First-principles data

With r2SCAN meta-GGA, we obtain for C substituting for N (next to 3 Ti and 3 Zr) in ZrTi2VN4 (R-3m) (1 in 16) an a of 3.044 Å, a unit-cell parameter c of 29.77 Å, an average of the 6 shortest interatomic distances from the doping site of 2.168 Å and a relative change in volume per atom of 0.653 %.
Calculations on La2AgCu (P4/mmm) with r2SCAN meta-GGA yield an a of 3.734 Å, a unit-cell parameter c of 7.428 Å, a mass per unit volume of 7.202 g/cm3, a ⟨dNN⟩ of 3.191 Å and a min. internuclear distance of 3.153 Å.
Calculations on tetragonal CaLaRh2 (P4/mmm, no. 123) with r2SCAN meta-GGA yield an a of 4.803 Å and a unit-cell parameter c of 3.649 Å.
Calculations on orthorhombic Zn3Sn2O7 (Cmc21, no. 36) with HSE06 hybrid DFT yield an a of 18.79 Å, a cell length b of 5.331 Å and a unit-cell parameter c of 5.312 Å.
With r2SCAN meta-GGA, we obtain for Sc substituting for V in α-Sr2VO4 (I4/mmm) (1 in 5) an a of 3.844 Å, a unit-cell parameter c of 12.65 Å, an average of the 6 shortest interatomic distances from the doping site of 2.058 Å and a relative change in volume per atom of 2.220 %.
With r2SCAN meta-GGA, we obtain for a Nb-on-Zr substitution in hexagonal Zr3Ta2Ge3 (P63/mcm, no. 193) (sublattice concentration 1/12) an a of 7.920 Å, a unit-cell parameter c of 5.427 Å, an average of the 15 shortest interatomic distances from the doping site of 3.155 Å and a relative change in volume per atom of -0.779 %.
With r2SCAN meta-GGA, we obtain for a Ba-on-Rb substitution (10-fold site) in monoclinic Rb3As2 (C2/c, no. 15) (sublattice concentration 1/18) an a of 9.066 Å, a cell length b of 9.215 Å, a unit-cell parameter c of 9.095 Å, an average of the 10 shortest interatomic distances from the doping site of 3.632 Å and a relative change in volume per atom of -1.130 %.
Calculations on a Zr-on-In substitution in rock-salt indium monotelluride (sublattice concentration 1/16) with r2SCAN meta-GGA yield an a of 6.251 Å, an average of the 6 shortest interatomic distances from the doping site of 2.944 Å and a relative change in volume per atom of 0.980 %.
Calculations on a Cr-on-Au substitution in tetragonal Nb3Au2 (I4/mmm, no. 139) (sublattice concentration 1/10) with r2SCAN meta-GGA yield an a of 3.393 Å, a unit-cell parameter c of 15.33 Å, an average of the 14 shortest interatomic distances from the doping site of 3.023 Å and a relative change in volume per atom of -0.231 %.
Calculations on a Lu-on-Sc substitution (site 3 of 4) in monoclinic Sc5Ga3 (C2/m, no. 12) (sublattice concentration 1/20) with r2SCAN meta-GGA yield an a of 8.062 Å, a cell length b of 13.99 Å, a unit-cell parameter c of 5.963 Å, an average of the 15 shortest interatomic distances from the doping site of 3.356 Å and a relative change in volume per atom of 0.564 %.
With r2SCAN meta-GGA, we obtain for Ga6P5Sb (P3m1) an a of 3.921 Å and a unit-cell parameter c of 19.44 Å.
Calculations on orthorhombic Pb3SnS2Se2 (Pmm2, no. 25) with r2SCAN meta-GGA yield an a of 4.251 Å, a cell length b of 6.069 Å and a unit-cell parameter c of 8.609 Å.
Calculations on a Ti-on-Ca substitution in tetragonal CaZnPtGe2 (I-4m2, no. 119) (sublattice concentration 1/5) with r2SCAN meta-GGA yield an a of 4.093 Å, a unit-cell parameter c of 10.73 Å, an average of the 16 shortest interatomic distances from the doping site of 3.239 Å and a relative change in volume per atom of -3.130 %.
Calculations on In substituting for Sn (site 2 of 5) in Sn5Ge7 (Cm) (1 in 10) with r2SCAN meta-GGA yield an a of 22.17 Å, a cell length b of 4.246 Å, a unit-cell parameter c of 7.066 Å, an average of the 4 shortest interatomic distances from the doping site of 2.689 Å and a relative change in volume per atom of -0.163 %.
Calculations on Ruddlesden–Popper Sr2LaMn2O7 with r2SCAN meta-GGA yield an a of 3.861 Å and a unit-cell parameter c of 20.03 Å. In the lab, Sr2LaMn2O7 (I4/mmm) shows a = 3.874 Å.
Calculations on Si substituting for Ge (9-fold site) in LaRh6Ge4 (P-6m2) (25% Si) with r2SCAN meta-GGA yield an a of 7.132 Å, a unit-cell parameter c of 3.860 Å, an average of the 9 shortest interatomic distances from the doping site of 2.480 Å and a relative change in volume per atom of -1.791 %.
Calculations on an As-on-Te substitution in orthorhombic CaLaCuSe2Te (Cmcm, no. 63) (sublattice concentration 1/6) with r2SCAN meta-GGA yield an a of 4.143 Å, a cell length b of 13.62 Å, a unit-cell parameter c of 11.71 Å, an average of the 2 shortest interatomic distances from the doping site of 2.407 Å and a relative change in volume per atom of -1.341 %.
With HSE06 hybrid DFT, we obtain for a P-on-O substitution (site 1 of 3) in orthorhombic Ba2Lu2O5 (Ima2, no. 46) (sublattice concentration 1/20) an a of 16.98 Å, a cell length b of 6.289 Å, a unit-cell parameter c of 6.167 Å, an average of the 2 shortest interatomic distances from the doping site of 2.635 Å and a relative change in volume per atom of 2.454 %.
Calculations on a Si-on-Al substitution (site 1 of 3) in orthorhombic Ca2IrPt3Al4 (C222, no. 21) (sublattice concentration 1/12) with r2SCAN meta-GGA yield an a of 5.994 Å, a cell length b of 5.999 Å, a unit-cell parameter c of 10.19 Å, an average of the 4 shortest interatomic distances from the doping site of 2.448 Å and a relative change in volume per atom of -0.500 %.
With r2SCAN meta-GGA, we obtain for orthorhombic HgZn3SeTe3 (Amm2, no. 38) an a of 4.328 Å, a cell length b of 8.670 Å and a unit-cell parameter c of 12.25 Å.
With r2SCAN meta-GGA, we obtain for a Cr-on-Mn substitution in stannite CuMn2InSe4 (sublattice concentration 1/8) an a of 5.845 Å, a unit-cell parameter c of 11.54 Å, an average of the 4 shortest interatomic distances from the doping site of 2.514 Å and a relative change in volume per atom of -0.144 %.
With r2SCAN meta-GGA, we obtain for HfTa2Nb2 (R-3m) an a of 4.744 Å and a unit-cell parameter c of 14.41 Å.
With r2SCAN meta-GGA, we obtain for an Ir-on-Pt substitution in tetragonal Pt2AgSe4 (I41/amd, no. 141) (sublattice concentration 1/8) an a of 7.604 Å, a unit-cell parameter c of 10.74 Å, an average of the 6 shortest interatomic distances from the doping site of 2.500 Å and a relative change in volume per atom of -0.552 %.
With r2SCAN meta-GGA, we obtain for a Cl-on-O substitution in monoclinic Ti6O (C2/m, no. 12) (sublattice concentration 1/4) an a of 5.138 Å, a cell length b of 8.905 Å, a unit-cell parameter c of 4.807 Å, an average of the 6 shortest interatomic distances from the doping site of 2.270 Å and a relative change in volume per atom of 3.163 %.